First-principles data

calcium pyroantimonate in C2/m | r2SCAN+D3(BJ) (remark: doubtful) | hole effective mass mh* harmonically averaged over directions 2.388 m_0